First-principles data

## Ga₂AlAsTe₃ (Cm), (0 1 0) face, 6.1 Å thick
HSE03 results
theoretical band gap: 0.5 eV

## RuIn₃ (Pnma), (1 0 0) face, 10.9 Å thick
DFT-HSE06 results
density of states within about 0.2 eV of the Fermi level: 0.380 states/eV per atom

## Y2ZrP3 (I4/mmm), (100) surface, 3.9 Å film
DFT-HSE06 results
density of states within about 0.2 eV of the Fermi level: 0.224 states/eV per atom

## Hf3Zr2S4Se6 (Cm), sheet, 1 layer
HSE06+D3 results
cleavage energy: 0.2 J/m2